First-principles data

compound	system	method	remark	result
wurtzite GaN (10-10) slab model (space group P63mc, 6 cation layers, no substrate)	2×1 surface unit cell, area 33 Å², HF adsorbed on both sides, 3 on each	r²SCAN+rVV10	not checked against measurements	avg. bond length of surface F (bound to 1 cation) 1.79 Å; mean QTAIM charge of surface fluorine bonded to 1 cation -0.74 e; mean q_Bader of FH at the surface (cation coordination number 0) -0.01 e; mean d(M–N_4c) at the surface 1.94 Å; mean QTAIM charge of surface N with 4 nearest-neighbour cations -1.62 e; mean surface M–(μ_3-NH) distance 1.94 Å
a free-standing (001) film of 10 cation layers cut from rutile (P42/mnm) TiO2	2×2 cell, with 2 × (O replaced by 2 F) on each face per 84 Å² cell	r²SCAN+rVV10	not checked against measurements	avg. bond length of surface F (bound to 1 cation) 1.77 Å; mean QTAIM charge of surface fluorine bonded to 1 cation -0.62 e; mean d(M–F_2c) at the surface 2.00 Å; mean QTAIM charge of surface F with 2 nearest-neighbour cations -0.73 e; mean d(M–O_2c) at the surface 1.83 Å; mean QTAIM charge of surface O with 2 nearest-neighbour cations -1.09 e
a free-standing (100) film of 6 cation layers cut from monoclinic (P21/c) HfO2	with 2 HF taken up on each face per 27 Å² cell	r²SCAN+rVV10	not checked against measurements	avg. bond length of surface F (bound to 1 cation) 1.93 Å; mean QTAIM charge of surface fluorine bonded to 1 cation -0.71 e; mean d(M–O_4c) at the surface 2.17 Å; mean QTAIM charge of surface O with 4 nearest-neighbour cations -1.34 e; mean surface M–(μ_2-OH) distance 2.12 Å; ⟨q_Bader⟩ of μ_2-OH at the surface -0.64 e
free-standing α-Al2O3(11-20) slab (corundum, R-3c) with 6 cation layers	orientation given for a 4.8 × 4.8 × 13.0 Å bulk cell, top and bottom each with 2 × (O exchanged for 2 F) per 36 Å²	r²SCAN+rVV10	not checked against measurements	avg. bond length of surface F (bound to 1 cation) 1.66 Å; mean QTAIM charge of surface fluorine bonded to 1 cation -0.85 e; mean d(M–F_2c) at the surface 1.81 Å; mean QTAIM charge of surface F with 2 nearest-neighbour cations -0.86 e; mean d(M–F_3c) at the surface 1.97 Å; mean QTAIM charge of surface F with 3 nearest-neighbour cations -0.89 e
m-Hf0.5Zr0.5O2 (-111) slab in vacuum (P21/c, 8 cation layers)	Hf and Zr alternating plane by plane, 4 surface O swapped for 2 F apiece on each side of a cell of area 44 Å²	r²SCAN+rVV10	not checked against measurements	mean bond length of F bound to 1 cation (at the face with the higher vacuum level) 1.88 Å; mean Bader charge of F bound to 1 cation (at the face with the higher vacuum level) -0.64 e; average metal–fluorine bond distance for F bonded to 2 cations on the side with the higher vacuum level 2.15 Å; avg. F Bader charge (bound to 2 cations, higher-E_vac face) -0.72 e; average metal–fluorine bond distance for F bonded to 3 cations on the side with the higher vacuum level 2.27 Å; avg. F Bader charge (bound to 3 cations, higher-E_vac face) -0.79 e
a free-standing (101) film of 8 cation layers cut from polar orthorhombic (Pca21) ZrO2	polar axis c, 1×2 cell, with 1 × (F⁻ added on the positive face and O replaced by F on the negative face) per 74 Å² cell	r²SCAN+rVV10	not checked against measurements	mean bond length of F bound to 1 cation (at the polarization's negative face) 1.92 Å; mean Bader charge of F bound to 1 cation (at the polarization's negative face) -0.71 e; average M–O_2c bond length on the negative polar face 2.01 Å; average Bader charge of O bonded to 2 cations at the negative polar face -1.25 e; average M–O_3c bond length on the negative polar face 2.13 Å; average Bader charge of O bonded to 3 cations at the negative polar face -1.32 e
a free-standing (100) film of 6 cation layers cut from β (C2/m) Ga2O3	indexed on a 12.2 × 3.0 × 5.8 Å cell, 2×1 cell, with 1 × (O replaced by 2 F) on each face per 35 Å² cell	r²SCAN+rVV10	not checked against measurements	avg. bond length of surface F (bound to 1 cation) 1.76 Å; mean QTAIM charge of surface fluorine bonded to 1 cation -0.72 e; mean d(M–F_2c) at the surface 2.02 Å; mean QTAIM charge of surface F with 2 nearest-neighbour cations -0.77 e; mean d(M–O_3c) at the surface 1.90 Å; mean QTAIM charge of surface O with 3 nearest-neighbour cations -1.26 e